With MS0, we obtain for the (010) surface of Ir5RhAl6 (Cmmm) (12.7 Å film) an electron work function of 5.16 eV.